First-principles data

formula	space group	system	method	total magnetization of the cell [μB]	max. atomic spin moment m_s [μB]
GaBPSb	P3m1, no. 156	V(Sb)^0, 36-atom supercell	PBEsol+D3	0.905	0.191